First-principles data

m-ZrO₂(-111) hydroxylated with 4.5 bridging OH nm⁻², reaction Zr(NMe2)4 → Zr(NMe2)3* + NMe2* (Zr(NMe2)4 = tetrakis(dimethylamido)zirconium) at a full inhibitor layer of (dimethylamino)trimethylsilane (bound by SiMe3(NMe2) + H* → SiC3H9* + C2H7N; 3.0 per nm²), less one molecule per cell,, 1.33 nm² cell by r2SCAN+rVV10 (remark: not checked against measurements; from a constrained structure, not a true saddle; other bonds change too) -> apparent activation energy relative to the separated reactants -0.36 eV, surface reaction barrier starting from the adsorbed state 0.85 eV, transition-state destabilization by the inhibitor (positive if raised), inhibited minus uninhibited surface at their respective best sites 1.28 eV
gaseous Ta2(OiPr)8(OMe)2 in the saturated vapor over solid Ta2(OiPr)8(OMe)2, molecular crystal, space group P-1, 1 formula unit per primitive cell by rev-vdW-DF2 (remark: this method missed its lab check on differences between like compounds; melting and decomposition are ignored; this method overstates metal-organics' vapor pressures, on average over tenfold; a very soft mode may overstate the entropy and pressure; this functional's sublimation energies depend on the pseudopotentials) -> vapour-phase mole fraction at the temperature where the vapour pressure reaches 1 Torr 0.0098
substitutional defect Si_Se in an unsupported 2H-MoSe₂ sheet one monolayer thick by rev-vdW-DF2 (remark: a lower bound, as the guest's own compounds aren't counted; not checked against measurements) -> neutral defect formation energy (Mo-rich, Si from diamond-structure Si) 1.78 eV, neutral defect formation energy (Se-rich, Si from diamond-structure Si) 2.70 eV
Nb2N in P-31m, Al on Nb's site, rich limits set by the pure elements or spontaneous vacancies, ignoring other compounds by DFT-r2SCAN (remark: not checked against measurements) -> defect formation energy of dissolved Al, Nb-rich chemical potentials, bulk Al reference 1.31 eV, defect formation energy of dissolved Al, N-rich chemical potentials, bulk Al reference -0.27 eV
N interstitial in a Mo(110)/monoclinic HfO₂(010)/Mo(110) stack, 1.4 Å from the electrode's outer plane at interface 1, 9.4×10¹³ per cm² by LAK (remark: one site in one model; not checked against measurements) -> defect formation energy for electrons exchanged with the electrode Fermi level, with respect to N₂ molecules -2.62 eV
α-quartz silica, substitutional P on the Si site complexed with an O monovacancy, net spin 0 μB at charge +3 and 1 μB at charge +2, in a metastable form at charge +2 by DFT-r2SCAN (remark: it has rearranged away from the named sites; the pair isn't bound at some charges; an unsure charge correction; the carrier changes its orbital on the way; such barriers missed their lab check, and real ones can be far lower) -> classical activation energy for hole capture at charge +2, from the CC diagram 0.02 eV, Eb (Marcus), hole capture, q = +2 0.00 eV
SiO₂ on polar-face GaN, O atom (bonded to 1 H at 0.97 Å and 2 Si at 1.78 Å; 1.9 Å from the defect's centre; 2.8 Å into the amorphous SiO2 from the interface at the Ga face (0001) of GaN) at a Ga dangling bond (backed by three N) with added H (charge +2; 1.1 Å into the amorphous SiO2 from the interface at the Ga face (0001) of GaN) in a stack by DFT-HSE06 (remark: one small model of the interface; the passivant doesn't stay bonded at the defect; a bond of the stack has broken; the defect has rebonded away from its first site) -> ground-state IAO charge of O -0.76 e
dititanium nitride in #136, diffusion of interstitial Sn by optB86b-vdW on r2SCAN geometries (remark: not checked against measurements) -> migration energy along [001] 0.68 eV, 3D migration barrier 2.25 eV, solution energy at the highest saddle point, relative to bulk Sn 6.58 eV
wurtzite ZnO with a Mg cation site fraction of 25% and every dopant column along c fully occupied, stress-free, Zn36Mg12O48 cell, single domain by DFT (LDA) (remark: not checked against measurements) -> C11 215 GPa, C12 131 GPa, C13 116 GPa, C33 216 GPa, C44 41 GPa
bare Ru(0001), tetrakis(tert-butoxo)hafnium adsorbed on a full inhibitor layer of acetic acid (bound by AcOH → C2H3O2* + ½ H2; 7.6 per nm²), less one molecule per cell,, 1.57 nm² cell by transition-state theory on optB88-vdW//r2SCAN+rVV10 (remark: not checked against measurements; with estimated vibrations) -> log10 of the rate coefficient for molecular desorption in s⁻¹ at 150 °C 10.2, log10 of the rate coefficient for molecular desorption in s⁻¹ at 250 °C 12.2
CH(ads) → C(ads) + H(ads) over Si-terminated NbSi₂ (10-12) by optB88-vdW//rev-vdW-DF2 (remark: not checked against measurements) -> ΔE_rxn (species adsorbed separately) 0.60 eV
pristine AlN(10-10) after adsorption of 3.2 HBr/nm², 0.93 nm² cell by r2SCAN+rVV10 -> avg. Bader partial charge, added H on 1 N 0.39 e, ⟨d(H–N)⟩ for added H bonded to 1 N 1.024 Å
zirconium monosilicide in #63, 0.2 at.% excess Si by PBEsol + dilute-defect thermodynamics (remark: the same calculation in r2SCAN missed its lab check on diffusion in compounds) -> effective activation energy for Si vacancy-mediated diffusion along the a axis at 300 °C (formation + migration) 7.82 eV, Q_eff ∥ a (300 °C, Zr antisite-vacancy pair, formation + migration) 14.36 eV, total effective activation energy along a for diffusion by vacancy pairs (divacancies) at 300 °C, formation plus migration 6.18 eV, effective diffusion activation energy Ea at 300 °C, Si self-interstitial mechanism, a direction, sum of formation and migration energies 4.43 eV
β-Si₃N₄(0001) terminated with 6.0 NH₂ and 6.0 NH groups per nm², reaction N-H* + N-Hf(NH2)3* → (N)2Hf(NH2)2* + NH3 (condensation; following N-H* + HfCl4 → N-HfCl3* + HCl and then N-HfCl3* + NH3 → N-HfCl2(NH2)* + HCl and then N-HfCl2(NH2)* + NH3 → N-HfCl(NH2)2* + HCl and then N-HfCl(NH2)2* + NH3 → N-Hf(NH2)3* + HCl; the grafted Hf is bonded to one N and two NH2 of the surface), 1.50 nm² cell by r2SCAN+rVV10 (remark: not checked against measurements) -> E_act 0.29 eV, reverse barrier from the adsorbed products 0.67 eV, overall energy barrier including desorption (largest rise from any state to a later one) 0.39 eV
P42/nmc tetragonal Hf₀.₅Zr₀.₅O₂:(Ta,N), Ta on 3.12% of cation sites, N on 1.56% of anion sites, stress-free, one quasi-random Zr16Hf15TaO63N cell by r2SCAN+rVV10 (remark: this method missed its lab check; functionals disagree widely) -> direction-averaged clamped-strain static permittivity 66.2, smallest principal component of the clamped static dielectric tensor 18.2, intermediate principal static κ at fixed strain 79.3, largest principal static dielectric constant at fixed strain 101.2
rutile-structured TiO₂ with Ti-site co-substitution of 1 La and 1 Ta per 8-f.u. supercell, lowest arrangement found, stress-free, space group P1, the ideal rutile cell's axes a ≤ b, single domain at 0 K and fixed strain by r2SCAN+rVV10 with its own Born charges and ε∞ (remark: this method missed its lab check; the rutile cell is partly reconstructed; the cell is polar, so this may be a frozen ferroelectric's response; undoped rutile TiO2 comes out much too soft) -> total (electronic + ionic) dielectric constant along a 32.7, static permittivity εb 29.3, total (ionic + electronic) dielectric constant in the c direction 48.0
HBr/a-InGaZnO₄ (coverage 3.4 nm⁻², clean starting surface), 1.16 nm² cell by r2SCAN+rVV10 (remark: a rebuilt layer, which a real surface needn't reach; one patch of a glass that a learned potential made) -> vacuum level shift relative to the unmodified surface, referenced to the electrostatic potential deep in the slab -0.38 eV
gas-phase dissociative ionization e⁻ + Mg(NH2)(OtBu) → Mg(NH2) + OtBu⁺ (rearranged) + 2 e⁻ by r2SCAN-D4//ωB97X-D3(BJ) (remark: not checked against measurements) -> 0 K thermochemical limit for the reaction 9.86 eV
initially bare Cu(110), after adsorbing 1.4 Br per nm², 0.72 nm² cell by r2SCAN+rVV10 (remark: from a provisional projection) -> baseline mean ICOHP per surviving Cu–Cu back bond, prior to modification, surface Cu that goes on to bond 1 added Br -0.93 eV, average back-bond ICOHP to Cu after surface modification (unbroken bonds, surface Cu with 1 added Br) -0.85 eV
the gas-phase dissociative electron attachment e⁻ + BMe2(OEt) → BMe(OEt)⁻ + CH3 by PBE0-D3(BJ)//ωB97X-D3(BJ) (remark: not checked against measurements) -> 0 K thermochemical limit for the reaction 4.23 eV
antipolar orthorhombic ZrO₂ (space group Pbca) with substitutional tin at 6.25% of cation sites and charge-uncompensated vacancies at 1.56% of O sites, stress-free, one quasi-random Zr30Sn2O63 cell by DFT-PBEsol (remark: not checked against measurements) -> energy relative to the polar o-phase (Pca2_1) -5.8 meV per formula unit
substrate-free Hf₀.₅Zr₀.₅O₂ film 3 cation layers thick, cut parallel to the (-111) plane of the monoclinic P21/c crystal, Hf and Zr in alternate planes, with 4 H2O taken up on each face per 44 Å² cell by r2SCAN+rVV10 (remark: not checked against measurements) -> interlayer spacing between cation layers 1 and 2 (numbered from the surface, averaged over both faces) 3.141 Å
near-interface Si dangling bond with three O back-bonds at SiO₂/Si-strained Si₀.₇₅Ge₀.₂₅(001), 3.6 Å into the amorphous SiO2 from interface 2, total charge 0, reaction: Si-F + H2O → Si-OH + HF by HISS (remark: one path at one site in one model; not checked against measurements) -> barrier for the forward reaction 1.40 eV
amorphous 3:1:2 indium-gallium-zinc oxide, O atom (neighbours Ga at 1.91 Å (which has 4 O), Zn at 2.00 Å (4 O), Zn at 2.07 Å (4 O), In at 2.27 Å (5 O)), defect-free, quenched sample 3, rearranged to a lower form, 1 eV broadening, energy scale calibrated to ZnO's measured peak by r2SCAN with half a core hole (remark: such values missed their lab check; a learned potential made the glass) -> X-ray absorption onset E_onset at the O K edge (0.25 Mb criterion) 532.17 eV, spectral centroid Ec of the oxygen K-edge absorption in the range 528 to 548 eV 538.53 eV, energy of the 1st of 2 peaks in the oxygen K-edge X-ray absorption spectrum 534.3 eV, energy of the 2nd of 2 maxima in the oxygen K-edge X-ray absorption spectrum 537.0 eV
H₂* + I* → HI* + H* on Mo₃Si (110), Si-terminated surface by harmonic transition-state theory on optB88-vdW//rev-vdW-DF2 (remark: the same calculation in rev-vdW-DF2 missed its lab check on barriers) -> lg(kf/s⁻¹) at 200 °C, site-normalised, unit coverages 0.6, lg(kf/s⁻¹) at 300 °C, site-normalised, unit coverages 2.9, lg(kf/s⁻¹) at 400 °C, site-normalised, unit coverages 4.5, log₁₀(k_−1/s⁻¹), reverse step, per site with θ = 1 for each reacting adsorbate, T = 300 °C 13.1
aqueous half-reaction [Ru(HO2)2(H2O)4]²⁺ + e⁻ ⇌ [Ru(HO2)2(H2O)4]⁺, ligand, in any protonation state: peroxide by r2SCAN-D4/SMD//B3LYP-D4 with 12 explicit outer waters (remark: the method's mean absolute error on like measurements is 0.30 V) -> standard reduction potential vs. SHE 0.72 V
cleavage of the Ta–O bond by HF in water for the TaO(OH)₂-OTaO(OH)₂ cluster model of Ta₂O₅, 3 further explicit waters, etchant at 1 mol/L, a path on which the metal first binds the new group by LC-ωPBE-D3(BJ)/SMD//B3LYP-D4 (remark: this method missed its lab check; the metal has fewer neighbors than in many solids, so may react far more easily than its film; the metal may hold too few waters; ωB97M-V's barriers on metals are below measured ones; forms with a further bridge, which can be much lower, were left out) -> Gibbs free energy of activation ΔG‡ at 25 °C for the greatest climb from the reactants or any previously reached minimum 98.1 kJ/mol, log10 of the reaction rate per bond in 1/s from the Eyring equation at 25 °C with 1 M etchant -4.4
zinc- and titanium-codoped wurtzite AlN, with 8.33% and 8.33% of cation sites occupied, respectively, (0001) film at +1% biaxial strain, one quasi-random Al40Zn4Ti4N48 cell by DFT-PBEsol (remark: not checked against measurements) -> a lattice parameter 3.176 Å, unit-cell dimension along the c axis 4.954 Å
ethylenediamine-assisted hydrolysis of the Si–Si bond in the silicon cluster model SiH(SiH₃)₂-SiH₃ in aqueous solution, 3 further explicit waters, etchant at 1 mol/L, associative path by ωB97M-V/C-PCM//B3LYP-D4 (remark: this method missed its lab check) -> complexation free energy at 25 °C (reactant complex minus separated reactants) 29.0 kJ/mol, Gibbs free energy change at 25 °C from the separated reactants to transition state 1 (Si-O bond-forming step) 69.3 kJ/mol, Gibbs free energy of the first intermediate (adduct) relative to the separated reactants at 25 °C 60.0 kJ/mol, Gibbs energy ΔG of the second TS (silicon–silicon bond cleavage and hydrogen transfer) relative to the separate reactants at 25 °C 75.5 kJ/mol, free energy of intermediate 2, with the bond cleaved and a new group on the centre, relative to the isolated reactants at 25 °C 71.8 kJ/mol, free energy of the H-transfer transition state TS3 relative to the isolated reactants at 25 °C 82.4 kJ/mol
wurtzite beryllium oxide, substitutional S on the O site, neutral by DFT-r2SCAN -> on-site IFC of S (softest axis) 26.3 eV/Å², on-site force constant of S along the intermediate principal axis 26.3 eV/Å², S self-force constant along the stiffest principal axis 26.4 eV/Å²
dissociation of adsorbed AlH₂ into adsorbed AlH and H on W(110) by harmonic transition-state theory on r2SCAN+rVV10//rev-vdW-DF2 (remark: the same calculation in rev-vdW-DF2 missed its lab check on barriers) -> log10(k1/s⁻¹), forward step, T = 200 °C 12.7, log10(k1/s⁻¹), forward step, T = 300 °C 12.8, log10(k1/s⁻¹), forward step, T = 400 °C 12.9, log₁₀(k_−1/s⁻¹), reverse step, per site with θ = 1 for each reacting adsorbate, T = 300 °C 10.8
bare (-111) surface of monoclinic HfO₂, surface Hf atom (bonded to 6 O, and to Cl of the adsorbate; 1.3 Å below the adsorbate-free surface's top heavy atom) beside intact adsorbed AlMe2Cl, coverage 0.76 per nm² by PBEsol ΔSCF on r2SCAN+rVV10 geometries (remark: its lab check passed, but had no case like this; less sure for a transition metal in a compound) -> Hf 4f7/2 core-level shift with respect to the substrate line 0.10 eV